Relaxed structures from a DFT study of an ordered monolayer of the silanetriol C12H12O3Si (O-H* + R-Si(OH)3 → O-Si(OH)2R* + H2O, R = biphenyl-4-yl) on 4H-SiC(0001), with one OH on each top Si atom

They can include metastable forms, forms that only their symmetry keeps from distorting, and reference structures, such as a clean host or a free molecule. Many lattices were held, and may come from another functional. Learned potentials proposed many of the starting structures, and made any amorphous part.

A slab (52 C, 34 H, 11 O and 30 Si atoms), relaxed in rev-vdW-DF2 with the first 21 atoms held:
127
Lattice="-7.9889 -7.6873 0 2.663 -4.6124 0 0 0 42" pbc="T T F"
H -5.326 -9.224 1
H -2.663 -7.687 1
H -5.326 -6.15 1
H 0 -6.149 1
H -2.663 -4.612 1
H 0 -3.075 1
H 0 0 1
C -5.326 -9.225 2.098
C -2.663 -7.687 2.098
C -5.326 -6.15 2.098
C 0 -6.15 2.098
C -2.663 -4.612 2.098
C 0 -3.075 2.098
C 0 0 2.098
Si -4.438 -10.762 2.729
Si -4.438 -7.687 2.729
Si -1.775 -6.15 2.729
Si -4.438 -4.612 2.729
Si 0.888 -4.612 2.729
Si -1.775 -3.075 2.729
Si 0.888 -1.538 2.729
C -4.437 -10.759 4.625
C -4.44 -7.688 4.627
C -1.775 -6.152 4.623
C -4.438 -4.614 4.625
C 0.889 -4.613 4.622
C -1.774 -3.077 4.626
C 0.888 -1.537 4.627
Si -5.324 -12.295 5.258
Si -5.327 -9.225 5.266
Si -2.664 -7.689 5.258
Si 0.001 -6.151 5.255
Si -5.326 -6.15 5.264
Si -2.663 -4.615 5.259
Si 0.003 -3.077 5.26
C -5.324 -12.292 7.146
C -2.662 -7.69 7.146
C 0.002 -6.151 7.142
C -5.328 -9.224 7.162
C -5.326 -6.149 7.159
C -2.663 -4.618 7.151
C 0.004 -3.078 7.153
Si -3.552 -9.221 7.8
Si -6.219 -7.685 7.8
Si -0.887 -7.688 7.782
Si -3.548 -6.16 7.793
Si -0.888 -4.617 7.787
Si 1.777 -3.076 7.809
Si -0.881 -1.531 7.773
C -0.876 -1.525 9.65
C -3.551 -9.218 9.701
C -6.224 -7.679 9.701
C -0.88 -7.689 9.675
C -3.541 -6.167 9.699
C -0.886 -4.621 9.695
C 1.776 -3.074 9.727
Si -5.332 -9.203 10.339
Si -2.638 -7.7 10.339
Si 0.027 -6.156 10.279
Si -5.322 -6.147 10.286
Si -2.659 -4.616 10.283
Si -0.012 -3.063 10.288
Si -0.005 -0.006 10.346
O 0.304 -6.193 11.906
O -5.178 -6.048 11.944
O -0.175 -2.976 11.939
O -5.398 -9.002 11.967
O -2.5 -7.77 11.987
O -2.711 -4.645 11.965
O -0.008 -0.007 11.991
H -3.621 -4.918 12.248
H -1.001 -2.441 12.157
H -5.986 -6.044 12.538
H -5.054 -9.619 12.655
H -0.372 -6.199 12.655
H -4.544 -6.967 13.239
H 0.447 -3.573 13.234
H -1.811 -5.326 13.271
Si -2.451 -7.426 13.603
Si 2.469 -4.4 13.611
O -4.422 -10.793 13.732
O -1.442 -6.112 13.762
O -4.001 -7.165 14.044
O 0.95 -3.996 13.991
H -4.071 -10.543 14.612
H -2.331 -3.616 14.593
C -1.786 -8.615 14.868
H -5.596 -8.254 14.937
C 0.263 -0.966 14.971
C -3.09 -4.144 15.177
H 0.86 -6.061 15.4
C -6.416 -8.744 15.468
H -3.764 -9.054 15.587
C -2.7 -9.263 15.719
C -0.765 -1.567 15.725
C -2.668 -4.945 16.238
H -1.595 -5.018 16.43
C -6.143 -9.428 16.648
C -4.952 -5.474 16.761
C -0.486 -2.259 16.903
H -5.117 -9.483 17.019
C -3.584 -5.647 17.039
H -1.163 -6.879 17.343
H -5.705 -5.988 17.366
C 0.829 -2.367 17.386
H -1.31 -2.688 17.48
C -1.829 -7.026 18.197
C -3.128 -6.488 18.17
H -0.433 -4.563 18.414
C 1.164 -3.114 18.618
C 0.421 -4.239 19.014
H -5.145 -9.536 19.149
C -1.389 -7.79 19.277
C -3.976 -6.758 19.262
H -4.986 -6.344 19.284
H -3.043 -3.599 19.268
C -5.717 -10.431 19.405
C 0.782 -4.98 20.139
C -3.538 -7.528 20.339
C -2.24 -8.044 20.355
H 0.196 -5.86 20.413
C -5.352 -11.175 20.526
C 1.899 -4.616 20.894
H -4.487 -10.867 21.119
H -1.893 -8.649 21.196
H -4.217 -7.723 21.173
H -0.471 -0.597 21.763

A slab (52 C, 34 H, 11 O and 30 Si atoms), relaxed in rev-vdW-DF2 with the first 21 atoms held:
127
Lattice="-7.9889 -7.6873 0 2.663 -4.6124 0 0 0 42" pbc="T T F"
H -5.326 -9.224 1
H -2.663 -7.687 1
H -5.326 -6.15 1
H 0 -6.149 1
H -2.663 -4.612 1
H 0 -3.075 1
H 0 0 1
C -5.326 -9.225 2.098
C -2.663 -7.687 2.098
C -5.326 -6.15 2.098
C 0 -6.15 2.098
C -2.663 -4.612 2.098
C 0 -3.075 2.098
C 0 0 2.098
Si -4.438 -10.762 2.729
Si -4.438 -7.687 2.729
Si -1.775 -6.15 2.729
Si -4.438 -4.612 2.729
Si 0.888 -4.612 2.729
Si -1.775 -3.075 2.729
Si 0.888 -1.538 2.729
C -4.438 -10.76 4.628
C -4.442 -7.687 4.625
C -1.775 -6.151 4.622
C -4.439 -4.611 4.627
C 0.891 -4.613 4.622
C -1.774 -3.078 4.625
C 0.887 -1.537 4.626
Si -5.328 -9.224 5.265
Si -7.987 -7.686 5.263
Si -2.669 -7.685 5.258
Si -5.325 -6.148 5.265
Si 0.002 -6.149 5.253
Si -2.662 -4.617 5.26
Si 0.003 -3.077 5.256
C -2.675 -7.682 7.146
C 0.003 -6.15 7.139
C 0.006 -3.079 7.145
C -5.331 -9.223 7.161
C -7.987 -7.687 7.16
C -5.326 -6.145 7.157
C -2.66 -4.618 7.152
Si -3.552 -9.221 7.797
Si -6.209 -7.679 7.804
Si -0.897 -7.688 7.764
Si -3.557 -6.147 7.813
Si -0.879 -4.612 7.785
Si 1.774 -3.076 7.801
Si -0.884 -1.549 7.78
C -0.908 -7.685 9.63
C -3.561 -9.21 9.685
C -6.213 -7.67 9.711
C -3.565 -6.135 9.738
C -0.877 -4.612 9.695
C 1.771 -3.08 9.72
C -0.888 -1.56 9.673
Si -5.326 -9.213 10.308
Si -2.667 -7.682 10.333
Si -0.016 -6.174 10.266
Si -2.668 -4.582 10.268
Si -0.004 -3.082 10.342
Si -0.008 -0.021 10.28
Si -5.353 -6.113 10.371
O -0.009 -6.411 11.895
O -2.599 -4.383 11.921
O -5.409 -9.158 11.961
O -2.603 -7.782 11.962
O -5.49 -6.023 12.002
O -0.03 -2.991 12.025
O -0.104 -0.132 11.953
H -2.722 -3.406 12.146
H -0.128 -1.08 12.223
H -5.441 -9.971 12.514
H -2.925 -7.092 12.614
H -0.238 -5.77 12.641
H -3.099 -5.247 13.037
H -5.551 -8.211 13.325
H -5.641 -11.597 13.43
Si -5.116 -6.096 13.623
Si 0.218 -3.347 13.622
O -3.466 -5.951 13.67
O -0.378 -4.884 13.835
O 1.825 -3.233 13.941
O -5.639 -7.576 14.083
H -1.995 -7.803 14.487
H -0.234 -5.34 14.693
C -3.155 -9.574 14.928
H -2.39 -3.681 14.916
C -0.665 -2.347 14.908
C -2.716 -8.265 15.164
H -7.066 -8.6 15.271
C -1.908 -2.817 15.386
C -0.064 -1.271 15.583
H -4.384 -11.138 15.748
C -4.059 -10.109 15.864
C -3.226 -7.498 16.212
H -2.929 -6.449 16.277
C 0.129 -6.828 16.477
C 1.958 -5.27 16.66
H -0.828 -7.222 16.825
C -4.541 -9.363 16.932
C -4.166 -8.021 17.115
C 0.715 -5.725 17.126
H 2.452 -4.447 17.181
H -5.207 -9.847 17.65
H 0.687 -3.082 17.765
H -3.287 -5.602 18.105
C -4.763 -7.194 18.192
C 0.072 -5.088 18.295
C 0.183 -3.703 18.511
H -6.41 -8.548 18.578
C -4.207 -5.958 18.575
C -5.937 -7.604 18.854
H -0.729 -6.936 19.078
C -0.641 -5.858 19.229
C -4.806 -5.169 19.556
C -0.385 -3.111 19.638
C -6.539 -6.815 19.832
H -4.35 -4.214 19.83
H -0.307 -2.03 19.783
C -3.316 -10.198 20.189
H -4.803 -11.765 20.307
C -1.208 -5.265 20.357
C -1.078 -3.891 20.568
H -3.794 -9.566 20.94
H -1.763 -5.881 21.07
H -1.527 -3.424 21.448
